Computed values

Task: estimate the ωB97M-V/C-PCM//B3LYP-D4 result for the breaking of the Si-O bond in a cluster model of SiO₂, Si(OH)₂F-OSi(OH)₃, on reaction with HF₂⁻ in the aqueous phase (4 added explicit waters, c(etchant) = 1 mol/L, along the associative path) (remark: this method missed its lab check).
Answer: Gibbs energy change ΔG for forming the prereaction complex from the separated reactants at 25 °C -3.9 kJ/mol, ΔG at 25 °C from the separated reactants to the first transition state (Si–F bond formation with hydrogen transfer) 20.0 kJ/mol, Gibbs free energy of the intermediate (adduct) relative to the separated reactants at 25 °C -1.0 kJ/mol and ΔG of the product complex vs. separated reactants (25 °C) -18.9 kJ/mol

Q: What does ωB97M-V/SMD//B3LYP-D4 give for aqueous-phase H₃PO₄ attack cleaving the Nb–N linkage of the NbO(OH)₂-NHNbO(OH)₂ cluster representing an oxidized niobium nitride surface (3 additional explicit water molecules, 1 M etchant, pathway in which the metal first binds the incoming group) (remark: this method missed its lab check; includes the metal's uptake of water; the metal may hold too few waters; forms with a further bridge, which can be much lower, were left out)?
A: The Gibbs energy change ΔG for forming the prereaction complex from the separated reactants at 25 °C is -75.2 kJ/mol, the Gibbs energy of activation Δ‡G for TS1 measured from the isolated reactants (formation of the Nb-O bond, 25 °C) is -60.8 kJ/mol, the Gibbs free energy of the first intermediate (bond intact, new non-water ligand on the metal) relative to the separated reactants at 25 °C is -72.0 kJ/mol, the relative free energy of the second transition structure (H transfer) at 25 °C, with the sum of the isolated reactants set to zero is -53.3 kJ/mol, the ΔG of the second intermediate vs. separated reactants (bond intact, new ligand other than H2O on the metal, 25 °C) is -108.6 kJ/mol and the Gibbs free energy of TS3 (Nb-N bond cleavage) relative to the separated reactants at 25 °C is -79.7 kJ/mol.

Q: What does PBE0-D3(BJ)/SMD//B3LYP-D4 give for the Si–Si bond of the Si cluster Si(SiH₃)₃–SiH₃ oxidized by aqueous H₂O₂ in the presence of F⁻ (stepwise oxidation by 1 molar preassociated etchant with 3 added explicit waters) (remark: this method missed its lab check)?
A: The Gibbs energy change ΔG for forming the prereaction complex from the separated reactants at 25 °C is 21.4 kJ/mol, the ΔG of INT relative to isolated reactants at 25 °C (bond broken, vacated site empty) is 40.5 kJ/mol, the Gibbs energy of the second transition state relative to the separated reactants (2 Si-O bonds form, O-O breaks and H transfer, 25 °C) is 88.2 kJ/mol and the ΔG of the product complex vs. separated reactants (25 °C) is -426.7 kJ/mol.

Task: estimate the ωB97M-V/C-PCM//B3LYP-D4 result for Ti–O bond cleavage in Ti(OH)₃-OTi(OH)₃ (a cluster model of TiO₂) by H₂SO₄ in aqueous solution (3 additional explicit water molecules, 1 M preassociated etchant, incoming ligand binds to the metal first) (remark: this method missed its lab check; includes the metal's uptake of water; the metal may hold too few waters; forms with a further bridge, which can be much lower, were left out).
Answer: Gibbs energy change ΔG for forming the prereaction complex from the separated reactants at 25 °C -42.2 kJ/mol, Gibbs free energy of the first intermediate (bond intact, new non-water ligand on the metal) relative to the separated reactants at 25 °C -70.4 kJ/mol, relative free energy of the second transition structure (H transfer) at 25 °C, with the sum of the isolated reactants set to zero -40.2 kJ/mol, ΔG of the second intermediate vs. separated reactants (bond intact, new ligand other than H2O on the metal, 25 °C) -55.0 kJ/mol, Gibbs free energy of TS3 (Ti-O bond cleavage) relative to the separated reactants at 25 °C -30.7 kJ/mol and ΔG of the product complex vs. separated reactants (25 °C) -31.4 kJ/mol